Computed values

Within rVV10, TlSnGaF6 (P3) is found to have a G$_{VRH}$ of 11.93 GPa, an E$_{Hill}$ of 30.28 GPa, a c$_{11}$ of 56.30 GPa, a c$_{12}$ of 33.38 GPa and a c$_{13}$ of 12.17 GPa.